Computed values

Calculations on the (1 1 0) surface plane of Fe$_4$IrAl$_5$ in P4/mmm (4.1 Å thick film) with HISS (remark: doubtful) yield a spin polarisation near the Fermi level of 68.34 %.

Calculations on the (1 1 0) surface plane of Fe$_5$Pt$_4$Pd in P4/mmm (3.8 Å thick film) with DFT-r2SCAN (remark: doubtful) yield a spin polarisation near the Fermi level of -62.69 %.

With DFT-PBEsol, we obtain for a neutral v$_{\mathrm{Co}}$ center (site 7 of 7) in V$_3$Co$_{13}$ in Amm2 (32-site supercell) (remark: doubtful: the average over energy may be far from the value at the Fermi level itself, and can even change the other way) a spin polarisation near the Fermi level of -27.06 %.

Calculations on a Co$_{\mathrm{V}}$ center (site 1 of 3) in TiV$_3$O$_6$ in R3m (1 out of 9) with r²SCAN+rVV10 yield a spin polarisation near the Fermi level of -1.71 %, a net spin moment of the cell of 7.02 μB and a largest spin moment on one atom of 2.102 μB.

With r²SCAN+D3(BJ)-ATM, we obtain for ScZnVO$_4$ in Imma a spin polarisation near the Fermi level of 99.99 % and a largest spin moment on one atom of 1.618 μB.

Calculations on a neutral U$_{\mathrm{Os}}$ center in UOs$_3$B$_2$ in P6/mmm (36-site supercell) with DFT-PBEsol yield a spin polarisation near the Fermi level of 24.77 %.

Calculations on a Ti$_{\mathrm{V}}$ center (site 1 of 2) in V$_3$Mo$_5$N$_8$ in P$\bar{6}$m2 (with 16.7% titanium) with DFT-r2SCAN yield a spin polarisation near the Fermi level of -5.59 %, a net spin moment of the cell of 2.899 μB and a largest spin moment on one atom of 0.658 μB.

Calculations on a neutral Co$_{\mathrm{Al}}$ center (site 2 of 2) in TiCo$_4$Al$_3$ in I4/mmm (32-site supercell) with DFT-PBEsol (remark: doubtful: the cells may be in different spin or electronic states, so their differences needn't come from the stated change) yield a spin polarisation near the Fermi level of -12.71 % and a net spin moment of the cell of 3.044 μB.

Calculations on Co substituting for Ni in NiAl2O4 in Fd-3m (25% Co) with DFT-r2SCAN yield a spin polarisation near the Fermi level of -100 %, a net spin moment of the cell of 9 μB and a largest spin moment on one atom of 2.543 μB.

With DFT-HSE06, we obtain for a Fe$_{\mathrm{Rh}}$ center in Rh$_2$CuGe in Fm$\bar{3}$m (1 out of 16) a spin polarisation near the Fermi level of -13.05 %, a net spin moment of the cell of 3.056 μB and a largest spin moment on one atom of 3.267 μB.

Calculations on the (1 0 1) surface plane of Ir$_4$CoAl$_5$ in P4/mmm (11.6 Å thick film) with BEEF-vdW (remark: doubtful: the cells may be in different spin or electronic states, so their differences needn't come from the stated change) yield a spin polarisation near the Fermi level of 7.21 % and a largest spin moment on one atom of 0.215 μB.

Calculations on CaZrMn$_4$Si$_4$ in P4/mmm with DFT-r2SCAN (remark: doubtful: the average over energy may be far from the value at the Fermi level itself, and can even change the other way) yield a spin polarisation near the Fermi level of -30.15 %.

Calculations on the (110) surface of MnNi2Zn in Fm-3m (4.0 Å film) with DFT-HSE06 (remark: doubtful) yield a spin polarisation near the Fermi level of -5.11 %.

Calculations on CaCdFe$_2$Ge$_4$O$_{12}$ in C2 with DFT-r2SCAN yield a spin polarisation near the Fermi level of -87.51 %, a largest spin moment on one atom of 3.693 μB and an energy of mixing from CaFeGe2O6 and CdFeGe2O6 in the C2/c structure of -2.907 meV/atom.

With DFT-r2SCAN, we obtain for the (1 0 0) surface plane of Fe$_5$Ga in C2/m (3.4 Å thick film) (remark: doubtful) a spin polarisation near the Fermi level of -42.36 %.

With DFT-r2SCAN, we obtain for the (0 1 0) surface plane of Hf$_2$WTiO$_8$ in Imm2 (10.1 Å thick film) (remark: doubtful) a spin polarisation near the Fermi level of 92.49 % and a largest spin moment on one atom of 0.555 μB.